{"compound": "YHF", "space_group": "F-43m", "system": "at 12 GPa", "method": "GGA-PBEsol", "density of states N(E) averaged over approximately E_F ± 0.2 eV [states/eV per atom]": 0.369, "avg. Fermi velocity v_F [10⁵ m/s]": 4.747}
{"compound": "Au1 Ge2 Zn1", "space_group": "Pmn21", "method": "GGA-PBE", "density of states N(E) averaged over approximately E_F ± 0.2 eV [states/eV per atom]": 0.406}
{"compound": "Mo1 Te4 Ti1", "space_group": "P-6m2", "system": "-1.2% biaxial strain in the (0001) plane", "method": "r2SCAN+SOC", "density of states N(E) averaged over approximately E_F ± 0.2 eV [states/eV per atom]": 0.243}
{"compound": "SnSeTe", "system": "sheet", "method": "LDA", "density of states N(E) averaged over approximately E_F ± 0.2 eV [states/eV per atom]": 0.636}
{"compound": "Pd2 Si2 Y1", "space_group": "I4/mmm", "system": "on the lattice of YNi2Si2", "method": "LDA+SOC", "density of states N(E) averaged over approximately E_F ± 0.2 eV [states/eV per atom]": 0.446}
{"compound": "SnC", "space_group": "P3m1", "method": "LDA", "density of states N(E) averaged over approximately E_F ± 0.2 eV [states/eV per atom]": 0.222}
{"compound": "C1 N1 Ti2", "space_group": "R-3m", "system": "on the lattice of Zr2CN", "method": "SCAN", "density of states N(E) averaged over approximately E_F ± 0.2 eV [states/eV per atom]": 0.451, "avg. Fermi velocity v_F [10⁵ m/s]": 4.617}
{"compound": "InBSb2", "space_group": "P3m1", "system": "at 4.5 GPa", "method": "WC", "density of states N(E) averaged over approximately E_F ± 0.2 eV [states/eV per atom]": 0.314, "avg. Fermi velocity v_F [10⁵ m/s]": 5.825}
{"compound": "Sr2HfMnO6", "space_group": "P4/mmm", "system": "started as Pmmm", "method": "GGA-PBEsol", "remark": "doubtful", "density of states N(E) averaged over approximately E_F ± 0.2 eV [states/eV per atom]": 0.143, "spin polarisation near the Fermi level [%]": 94.78}
{"compound": "Ni", "space_group": "Fm-3m", "experiment": "shear modulus = 76 GPa (fcc), Young's modulus = 214 GPa (cold drawn), C11 = 247 GPa (fcc, 300 K)", "method": "LDA", "density of states N(E) averaged over approximately E_F ± 0.2 eV [states/eV per atom]": 1.608, "avg. Fermi velocity v_F [10⁵ m/s]": 2.931, "spin polarisation near the Fermi level [%]": -78.69, "shear modulus (VRH average) [GPa]": 115.1, "E_VRH [GPa]": 300.2, "elastic stiffness coefficient c11 [GPa]": 350.1}
{"compound": "Ge2 Ni3 Pd1 Si2", "space_group": "Pm", "method": "TPSS", "density of states N(E) averaged over approximately E_F ± 0.2 eV [states/eV per atom]": 0.292}
{"compound": "Ge2 Si2 Ta1 Ti3", "space_group": "Pmmm", "system": "+1.5% uniaxial strain along [010]", "method": "optB88-vdW", "density of states N(E) averaged over approximately E_F ± 0.2 eV [states/eV per atom]": 0.589}